{"formula": "NaLiH4N2", "sg": "Fdd2", "case": "(010) surface, 8.4 Å film", "xc": "HSEsol", "calculated band gap Eg [eV]": 3.58}